Computed values

When Cu2HgSnSSe3 (Cm) (-1% uniaxial strain along [001]) is calculated with DFT-r2SCAN, the V/N is 24 Å^3/atom.
We ran SevenNet-0 (machine-learned potential) on CuMo (Pmma, orthorhombic) and found that its V/N is 14 Å^3/atom.
We ran PET-MAD-S 1.6 (machine-learned potential) on HgBeGe2As4 (I-42m, tetragonal) and found that its V/N is 22 Å^3/atom.
We ran DFT-PBEsol on SrBaSTe (R3m, rhombohedral) and found that its V/N is 34 Å^3/atom.
We ran MACE-MPA-0 (machine-learned potential) on Sr2UCu2S5 (C2/m) and found that its V/N is 22 Å^3/atom.
We ran rVV10 on C30H20 (P-1, triclinic) (at p = 1 GPa) and found that its V/N is 9 Å^3/atom.
We ran PET-OMat-S (machine-learned potential) on Ni3GeS4 (Pmm2, orthorhombic) and found that its V/N is 17 Å^3/atom.
When Ti3Sn (Pm-3m) is calculated with OFR2, the V/N is 18 Å^3/atom.